Simulation summary

| compound | space group | system | theory | remark | result |
|---|---|---|---|---|---|
| orthorhombic dinickel silicide | Pnma | substitutional W impurity at the Si site, chemical potentials bounded by the elemental phases or spontaneous vacancy formation, competing compounds not considered | DFT-r2SCAN | not checked against measurements | solution energy (Ni-rich, W from bulk W) 1.35 eV; solution energy (Si-rich, W from bulk W) 2.93 eV |
| orthorhombic zirconium disilicide | Cmcm | substitutional Li impurity at the Si site, lowest-energy inequivalent site, rich limits bounded by the elemental phases or spontaneous vacancy formation, competing compounds not considered | RPBE on r2SCAN geometries | not checked against measurements | solution energy (Zr-rich, Li from bulk Li) -0.51 eV; solution energy (Si-rich, Li from bulk Li) 0.32 eV |
| cubic trimolybdenum silicide | Pm-3n | substitutional Pd impurity at the Mo site, chemical potentials bounded by the elemental phases or spontaneous vacancy formation, competing compounds not considered | optB86b-vdW on r2SCAN geometries | not checked against measurements | solution energy (Mo-rich, Pd from bulk Pd) 1.39 eV; solution energy (Si-rich, Pd from bulk Pd) 0.98 eV |
| cubic titanium mononitride | Fm-3m | substitutional Ir impurity at the Ti site | RPBE on r2SCAN geometries | not checked against measurements | solution energy (against bulk Ir and bulk Ti) 6.34 eV |
| tetragonal niobium trialuminide | I4/mmm | substitutional Rh impurity at the Al site, lowest-energy inequivalent site, rich limits bounded by the elemental phases or spontaneous vacancy formation, competing compounds not considered | PBEsol on r2SCAN geometries | not checked against measurements | solution energy (Nb-rich, Rh from bulk Rh) -0.54 eV; solution energy (Al-rich, Rh from bulk Rh) 0.02 eV |
| cubic ScAl | Pm-3m | substitutional Zr impurity at the Sc site, chemical potentials bounded by the elemental phases or spontaneous vacancy formation, competing compounds not considered | RPBE on r2SCAN geometries | not checked against measurements | solution energy (Sc-rich, Zr from bulk Zr) 0.22 eV; solution energy (Al-rich, Zr from bulk Zr) -0.64 eV |
| W2C | P-31m | Fe on W's site, rich limits set by the pure elements or spontaneous vacancies, ignoring other compounds | RPBE on r2SCAN geometries | not checked against measurements | solution energy (W-rich, Fe from bulk Fe) 0.43 eV; solution energy (C-rich, Fe from bulk Fe) 0.38 eV |
| single interstitial Mo atom in a-Ta3N5 | - | q = +3 e, Fermi level in mid-gap, arithmetic mean over the global-minimum sites of the cells | DFT-r2SCAN | not checked against measurements; a learned potential made the glass | solution energy (against bulk Mo) -1.84 eV; solution energy (against a free Mo atom) -7.45 eV |
| cubic tungsten mononitride | Pm-3m | interstitial C atom, C at the most stable site, with 6 W neighbors, diamond reference | DFT-r2SCAN | not checked against measurements | solution energy (without zero-point energy) 0.17 eV |
| TiSi | Pnma | Ta on Ti's site | DFT-r2SCAN | not checked against measurements | solution energy (against bulk Ta and bulk Ti) 0.49 eV |
| Ag interstitial in carbon-doped oxide (SiCOH) with CH3:Si = 2:3 | - | q = +2 e, Fermi level in mid-gap, arithmetic mean over the global-minimum sites of the cells | PBEsol on r2SCAN geometries | not checked against measurements; the glass is a bond-switching model | solution energy (against bulk Ag) 6.19 eV; solution energy (against a free Ag atom) 3.10 eV |
| cubic CoTi | Pm-3m | interstitial C atom, lowest-energy site, C coordinated by 2 Co and 4 Ti, C from CH4 with H2 as by-product | PBEsol on rescaled r2SCAN geometries | not checked against measurements; run without spin, though r2SCAN and PBEsol would make the crystal ferromagnetic | solution energy (without zero-point energy) 0.49 eV; solution energy (with zero-point energy from r2SCAN) -0.04 eV |